[r2SCAN] ferroelectric orthorhombic HfO₂, H substitutional on O (4-fold site), H doping level: 12.5%: theoretical width of the largest electronic gap close to EF = 2.932 eV, theoretical energy gap between occupied and unoccupied states = 0.397 eV [observed: undoped HfO2 (phase not stated): band gap 5.68 eV (approximate value)]
[HSE12s] Zn₄Mg₃S₂Se₅ (space group No. 160), neutral Mg-site vacancy (next to 1 S and 3 Se), supercell of 42 atoms: theoretical width of the largest electronic gap close to EF = 2.232 eV, net spin magnetisation per cell = 1.998 μ_B, maximum local spin moment = 0.448 μ_B
[DD-RSH-CAM] AlAgMg₂S₄ (space group No. 121), Cu substitutional on Mg, on 1 of 10 sublattice sites (remark: doubtful): theoretical width of the largest electronic gap close to EF = 4.183 eV
[HSEsol] SiGeO₄ (space group No. 65), neutral Ge-site vacancy, supercell of 24 atoms: theoretical width of the largest electronic gap close to EF = 2.589 eV, theoretical energy gap between occupied and unoccupied states = 0.000 eV, net spin magnetisation per cell = 4 μ_B, maximum local spin moment = 0.494 μ_B